Simulation summary

* Th6Ni5Bi8 (I-4), temperature: 300: HSE κL,c (300 K, BTE, HSE06) 3.43 W/m·K
* CaHgO2 (R-3m): an optimally tuned hybrid (PBE-based, with a spin-orbit correction) theoretical difference between the minimum direct gap and the fundamental gap with the optimally tuned hybrid functional 0.45 eV
* Cs₂Te₂S (Pnma): r²SCAN magnetic moment 0.0 μB/atom
* palladium lead sulfide Pd₃Pb₂S₂ (Pmmn), spin-orbit: if heavy: Eliashberg theory (on r2SCAN's linear response, with PBEsol's spin-orbit correction) r2SCAN superconducting transition temperature from isotropic Eliashberg theory including any spin-orbit correction 0.0 K, anisotropic Eliashberg Tc with the r2SCAN functional (incl. SOC correction, if any) 0.0 K, electron-phonon coupling strength from r²SCAN with any correction for spin-orbit interaction 0.27, ω_log (r2SCAN, with any SOC correction) 8.6 meV, linear specific heat coefficient γel (r2SCAN, incl. any SOC correction) 4.37 mJ/(mol K²), λ × mean-squared phonon energy 51 meV²
* GaLiGe₂Si₅As₂ (P3m1): r2SCAN+rVV10 bulk modulus B 64 GPa
* calcium oxide CaO₂ (C2/c): r2SCAN+rVV10 ρ 3.19 g/cc, energy above the lowest-energy combination of other phases 7 meV per atom, cohesive energy of the solid 4.86 eV/atom; vs expt.: CaO2 (I4/mmm): density 3.23 g/cm³
* Al₂CaGe₂As₂ (R-3m): r2SCAN+rVV10 theoretical energy gap 0.3 eV
* BeMgSiO₄ (P2₁/c), spin-unpolarized: r²SCAN ΔEf -2.9 eV/atom